DFT results

We ran HSE06 on an N vacancy with added H near the interface of Si3N4 on the polar faces of Al0.25Ga0.75N (1.4 Å into the amorphous Si3N4 from interface 2, the N face, (000-1), of Al0.25Ga0.75N against Si3N4) (remark: one site in one model; the passivant doesn't stay bonded at the defect; its depth differs with its charge; this method missed its lab check) and found that its E_t − E_v (+2/0), Al0.25Ga0.75N is 2.91 eV.
We ran HISS on the Ga_Si defect near the interface of SiO2 with the polar faces of Al0.25Ga0.75N (6.0 Å into the amorphous SiO2 from interface 1, the metal face, (0001), of Al0.25Ga0.75N against SiO2, at a site bonded to 4 O) (remark: one site in one model; includes a wider rearrangement of the stack; the same calculation in HSE06 missed its lab check) and found that its E_t − E_v (0/-1), Al0.25Ga0.75N is 1.00 eV.
When a near-interface O interstitial at Al2O3 on Al0.25Ga0.75N(0001) (3.8 Å into the amorphous Al2O3 from interface 1, the Ga face, (0001), of Al0.25Ga0.75N against Al2O3, bonded to 2 Al + 1 O at charge 0, bonded to 3 Al at charge -2) is calculated with TASK (remark: one site in one model; the same calculation in HSE06 missed its lab check), the E_t − E_v (0/-2), Al0.25Ga0.75N is 0.79 eV.